Calculated properties

1. Ni₅Mn₄ (I4/mmm, no. 139), -1.5% biaxial strain parallel to (001): CHGNet 0.3.0 (machine-learned potential) (remark: not the ground state) strain energy 1.936 meV per atom, half-trace of the in-plane stress tensor (compression negative) -1.742 GPa
2. Sn₃Si₆C (Imm2, no. 44), +1% biaxial strain parallel to (001), zero out-of-plane strain: PET-OMAD-S (machine-learned potential) strain energy 2.341 meV per atom, half-trace of the in-plane stress tensor (compression negative) 1.692 GPa
3. Sr₂Pd₄As₃Pb (P4̄m2, no. 115), -0.75% biaxial strain parallel to (110): MS-B86bl (remark: doubtful) strain energy 0.777 meV per atom
4. 2H-InAs, +3% strain along the [0001] axis, no transverse cell relaxation: optB88-vdW strain energy 7.604 meV per atom, σ_uniaxial (tensile > 0) 2.727 GPa